Calculated properties

crystal  system  theory  remark  surface stress along the cell's 5.18 Å edge (positive if tensile) [N/m]  magnitude of the shear surface stress along the cell's 5.18 Å edge [N/m]
unsupported 12-cation-layer Hf0.5Zr0.5O2 (100) slab cleaved from the tetragonal P42/nmc phase  indexed on a 3.6 × 3.6 × 5.2 Å cell, Hf and Zr in alternate planes, bare  r²SCAN+rVV10  not checked against measurements  -6.37  0.13